Computed values

Task: estimate the PBEsol result for HfTaZn [Fmmm].
Answer: electronic density of states near the Fermi level (within about 0.2 eV) 0.817 states/eV per atom, G_H 65.81 GPa, Young's modulus (Voigt–Reuss–Hill average) 172.9 GPa, unscreened plasma energy averaged over polarisation directions 3.642 eV, direction-averaged resistivity scaling figure of merit (ρ_0λ) 13.66 10⁻¹⁶ Ω m² and ν_VRH 0.314